Calculated properties

Task: estimate the DFT (r2SCAN) result for trigonal Al6RuIrTa4 (P-3m1).
Answer: computed band gap 0.0 eV

Q: What does DFT (PBEsol) give for the (11-20) surface of rhombohedral Y5N (R-3m) (6.9 Å thin film)?
A: The density of states within about 0.2 eV of the Fermi level is 1.405 states/eV per atom.

Task: estimate the DFT (LDA) result for MgCdRh8Zn4Ge2 (I4/mmm).
Answer: density of states within about 0.4 eV of the Fermi level 0.360 states/eV per atom

Q: What does r2SCAN+D3(BJ)-ATM give for the (110) surface of cubic MoV (Fd-3m) (8.6 Å thin film)?
A: The surface energy is 3.2 J/m².

Task: estimate the DFT (PBEsol) result for a neutral rubidium vacancy (11-fold site) in triclinic CuRb4Si2O7 (P-1) (28-atom simulation cell, with respect to the elemental phases) (remark: doubtful).
Answer: formation energy 2.9 eV

Q: What does vdW-DF2 give for KOsOCl4 (C2/m) (remark: doubtful)?
A: The largest spin moment on one atom is 0.010 μB.

Q: What does DFT (PBEsol) give for tetragonal Hg4CdSSe4 (I-4m2)?
A: The bulk modulus is 53 GPa.

Q: What does SevenNet-l3i5 (machine-learned potential) give for a neutral Sn vacancy (site 3 of 4) in Sn12GeSiO16 (P3m1) (30-atom cell, from the pure elements)?
A: The formation energy is 2.7 eV.

Task: estimate the r2SCAN+D3(BJ) result for a neutral Te-on-Se antisite (site 2 of 2) in Hf3Se2Te4 (P3m1) (36-atom cell) (remark: doubtful).
Answer: density of states within about 0.4 eV of the Fermi level 0.153 states/eV per atom

Q: What does DFT (PBEsol) give for La2Rh4Ga3Al (P-4m2)?
A: The density of states within about 0.4 eV of the Fermi level is 0.556 states/eV per atom.

Q: What does DFT (r2SCAN) give for orthorhombic Ga5PSb4 (Imm2)?
A: The computed band gap is 0.3 eV.

Task: estimate the hybrid DFT (HSE06) result for the (10-10) surface of SrSn2Se3 (P-3m1) (3.7 Å film) (remark: doubtful: it includes the strain energy of another functional's geometry).
Answer: surface energy 0.4 J/m²

Task: estimate the DFT (PBEsol) result for the (001) surface of cubic Al12Ru (Im-3) (7.5 Å thin film).
Answer: work function 3.9 eV

Q: What does hybrid DFT (HSE06) give for rhombohedral AgNi3CoNb (R3m) (remark: doubtful: it includes the strain energy of another functional's geometry)?
A: The energy of mixing from NbCo4Ag and NbNi4Ag in the F-43m structure is 131.2 meV/atom.

Q: What does hybrid DFT (HSE06) give for the (001) surface of cubic ZrCdF6 (Fm-3m) (4.2 Å thin film)?
A: The computed smallest direct gap is 6.586 eV.

Task: estimate the TASK result for the (11-20) surface of trigonal PtMnBaO6 (P312) (10.2 Å thin film).
Answer: electron affinity 5.5 eV

Q: What does vdW-DF3-opt2 give for Hf substituting for Ca in CaPtAl2 (R3m) (1 in 8)?
A: The density of states within about 0.4 eV of the Fermi level is 0.435 states/eV per atom.

Task: estimate the DFT (PBEsol) result for a nickel dopant on a silver site in rhombohedral AgPt2Mg4 (R-3m) (on 1 of 4 sublattice sites).
Answer: substitution energy 0.5 eV

Task: estimate the rev-vdW-DF2 result for a neutral zinc-on-scandium antisite in cubic Zn4ScLa (F-43m) (24-atom supercell).
Answer: density of states within about 0.4 eV of the Fermi level 0.669 states/eV per atom

Q: What does r2SCAN+rVV10 give for a gold dopant on an iridium site (next to 4 In and 8 Ir) in tetragonal AlInIr6 (P4/mmm) (on 1 of 24 sublattice sites) (remark: doubtful: it includes the strain energy of another functional's geometry)?
A: The substitution energy is 0.1 eV.

Task: estimate the optPBE-vdW result for a neutral Zn interstitial in Hf5ZnSb3 (P63/mcm) (36-atom cell, from the pure elements) (remark: doubtful: it includes the strain energy of another functional's geometry).
Answer: formation energy 4.6 eV

Task: estimate the DFT (PBEsol) result for a neutral titanium vacancy (site 1 of 3) in monoclinic Ti5O (C2/c) (36-atom supercell).
Answer: density of states within about 0.4 eV of the Fermi level 0.934 states/eV per atom

Task: estimate the DFT (r2SCAN) result for In substituting for Sn (site 1 of 4) in Sn2Si3 (Cm) (1 in 12).
Answer: density of states within about 0.4 eV of the Fermi level 0.086 states/eV per atom

Q: What does DFT (PBEsol) give for Sr2TiNbB8 (Immm)?
A: The volume is 11 Å³ per atom.